First-principles data

1. α-cristobalite SiO2(101) with a single-silanol density of 4.9 nm⁻², band of the Mo-O stretch of O bonded to Mo and Si (mixed with the Si-O stretch of O bonded to Mo and Si; one mode per cell) at the reacting site after the step O-MoCl4* + NH3 → O-MoCl3(NH2)* + HCl (earlier: MoCl5 binds at O-H and loses Cl as HCl), 1.6 nm² cell: DFT (PBEsol) (remark: not checked against measurements; the product may have lower forms) out-of-plane IR intensity per cell 390 km/mol
2. Si(001)-(2×1):H surface (termination intact outside the sites involved), band of the antisymmetric stretch of H bonded to B and Si (mixed with the symmetric stretch of H bonded to B and Si; one mode per cell) at the reacting site after the step B2H6(g) → BH3* + BH3(g) (at the two atoms of one dimer (bare Si and bare Si)), 2.4 nm² cell: r2SCAN+rVV10 (remark: not checked against measurements; this method's intensities are noisy on Si and Ge, and weak ones by twofold or more; the product may have lower forms) out-of-plane IR intensity per cell 1.4 km/mol